DFT results

formula; space group; theory; formation energy from the elements [eV atom⁻¹]
SrHfSe3; Amm2; RPA@r2SCAN; -1.61
Ti4CrMoCo2; P4/mmm; PET-OMat-S (machine-learned potential); -0.23
NaBaCoH6; F-43m; PET-OMat-S (machine-learned potential); -0.39
PtCoNi6; Pmm2; MACE-MPA-0 (machine-learned potential); -0.01